Simulation summary

formula; functional; result
10-nm-thick Ca-doped Ga18In18N36; VASP (HSE06 on PBE+U geometries); "level position in the gap, Et − E_VBM 0.5262 eV; electron capture barrier height 0.221 eV; common logarithm of the Shockley–Read–Hall recombination lifetime -6.94 s; log₁₀ IQE at 10 A/cm² 1.68 %"
C-doped GaN; VASP (PBE+U); "level position in the gap, Et − E_VBM 0.8810 eV; hole capture barrier height 0.205 eV; log₁₀ of the hole capture constant cp -6.81 cm³/s; photoluminescence (PL) transition energy 2.05 eV"
Ga20In16N36:Ca (thickness 800 nm, background doping 4e17 cm⁻³); VASP (PBE+U); "level position in the gap, Et − E_VBM 0.4694 eV; common logarithm of the Shockley–Read–Hall recombination lifetime -5.68 s; Voc 1.44 V; solar energy conversion efficiency 20.1 %; log10 of the current density in the dark -24.8 A/cm²"
400 nm thick Ga18In18N36 with a doping level of 1E17/cm³ and containing Li-O centers; VASP (PBE+U); "level position in the gap, Et − E_VBM 0.6798 eV; common logarithm of the Shockley–Read–Hall recombination lifetime -9.39 s; Voc 1.12 V"